Sc3CoMn2 (space group P4/mmm) was studied in PET-OMat-S (machine-learned potential), where its ΔE<sub>f</sub> equals -0.07 eV/atom.
Zr<sub>6</sub>CuSn (space group Pm-3, no. 200) was studied in AM05, where its ΔE<sub>f</sub> equals -0.21 eV/atom.
CoPS<sub>3</sub> (space group C2/m, no. 12) was studied in LAK (remark: doubtful: it includes the strain energy of another functional's geometry), where its ΔE<sub>f</sub> equals -0.26 eV/atom.
Within TPSS, Cd<sub>2</sub>OSe (space group P4/nmm, no. 129) (remark: doubtful: it includes the strain energy of another functional's geometry) is found to have a ΔE<sub>f</sub> of -0.74 eV/atom.